First-principles data

## YAu intermetallic [Cmcm]
symmetry alone (an inversion centre) results
r2SCAN average energy separation of spin-split bands at the Fermi level: 0.000 meV

## gamma''-NbNi₃ [I4/mmm]
r2SCAN meta-GGA results
volumetric mass density: 9.26 g/cm^3
energy relative to competing phases: 7 meV per atom
E_coh: 5.37 eV atom⁻¹
density of states at the Fermi level: 0.38 per eV per atom

## Ca₅Al₉ intermetallic [R3̄m]
r2SCAN meta-GGA results
B0: 53 GPa

## BiTaO4 [Pnna], gap: HSE06, wavelength: 1550, height: 310
r2SCAN with the gap of HSE06, with independent particles results
maximum refractive index over all polarization directions at a wavelength of 1550 nm: 2.25